Computed values

L12 Pd₃V by OFR2 -> density of states within about 0.2 eV of the Fermi level 0.985 states/eV per atom, mean Fermi velocity 2.411 10⁵ m/s, spin polarisation near the Fermi level 79.29 %, largest spin moment on one atom 1.460 μB
CaO₂, (001) slab, ≈14 Å thick, Ca → Sr substitution at the outermost Ca sites by DFT-PBEsol -> electron affinity 1.2 eV
Co₅Pd (P4/mmm) by MEAM (force field) -> volume 12 Å³/atom
Al₃NP₂ (P3m1), v_{P}⁰ center (site 1 of 4), 48-atom supercell by DFT-PBEsol (remark: doubtful: the moment doesn't fit the electron count, so bands are partly filled on this k-mesh) -> calculated gap between filled and empty levels 0.000 eV